formula	symmetry	functional	result	observed
IrVO4	P21	HSE06	calculated band gap E$_g$ 1.3 eV	-
orthorhombic Mn$_2$LiTe$_2$I	Cmc2$_1$, No. 36	r2SCAN	calculated density 4.27 g/cm^3; cohesive energy 3.09 eV atom⁻¹	-
triclinic NbSe$_2$Cl$_2$	P$\bar{1}$, No. 2	HSE06	calculated band gap E$_g$ 1.9 eV	-
La3AgSiS7	P63	HSE06	net magnetization 0.0 μB per atom	-
AgMnTe2	I-42d	PBE	largest atomic magnetic moment 3.85 μ_B; saturation magnetic polarisation J$_s$ 0.38 T; absolute value of the spin polarization at E$_F$ 100 %; FM stabilisation energy against the most favourable competing order 86 meV per magnetic atom	-
monoclinic AlGaTe$_2$	Cm, No. 8	r2SCAN+rVV10	net magnetization 0.0 μB per atom	-
monoclinic BaSi$_3$P$_2$Se$_4$	C2, No. 5	r2SCAN	calculated density 3.95 g/cm^3; E$_{hull}$ (compound itself excluded from the hull) 32 meV per atom; cohesive energy 4.08 eV atom⁻¹	-
monoclinic copper bismuth oxide	C2/c, No. 15	r2SCAN+rVV10	calculated density 8.59 g/cm^3; E$_{hull}$ (compound itself excluded from the hull) 44 meV per atom; cohesive energy 4.12 eV atom⁻¹	Bi2CuO4 (kusachiite, P4/ncc): density = 8.5 g/cm³